Simulation summary

AuIn2 in P31m, gold-site platinum (Pt_Au) (site 1 of 2), 1 in every 9 substituted; optB88-vdW (remark: doubtful: it includes the strain energy of another functional's geometry); substitution energy: -0.71 eV
NbPd12Sc3 in P4/mmm, neutral vacant scandium site (Va_Sc) (site 1 of 2), simulation box of 32 atoms; r2SCAN meta-GGA; density of states within about 0.4 eV of the Fermi level: 0.566 states/eV per atom
In3Sn3Y10 in P-62m, tin-site bismuth (Bi_Sn), 1 in every 6 substituted; r2SCAN+SOC; density of states within about 0.4 eV of the Fermi level: 0.697 states/eV per atom
tetragonal PtS, platinum-site calcium (Ca_Pt), 1 in every 16 substituted; HSE06 hybrid DFT; substitution energy: -1.94 eV